Calculated properties

Q: What does LAK on r2SCAN geometries give for O-doped Si (Fd-3m, 7.7×10²⁰ cm⁻³, 1.56 at.% substitutional O) (neutral dopants in a periodic supercell, undoped r2SCAN lattice parameters, C_2v site symmetry, without SOC) (remark: not checked against measurements)?
A: The ratio of doped to pristine conduction band velocity where E_F would lie with one electron per dopant, corrected for the array's zone folding is 0.91, the unfolded conduction band (CB) weight at the Fermi level for an electron density equal to the dopant density is 74 %, the projection of the conduction band onto O atoms at the Fermi energy for one electron per dopant atom is 1.4 % and the host CB weight on the substitution site before doping (at E_F for one electron per dopant) is 1.6 %.